Simulation summary

| formula | functional | closest C(ads)–Cu(surf) contact [Å] | C–H bond length in the adsorbate [Å] | d_max(C-C) within the adsorbate [Å] |
|---|---|---|---|---|
| CHCHCCH adsorbed on Cu(111) | rev-vdW-DF2 | 2.00 | 1.10 | 1.43 |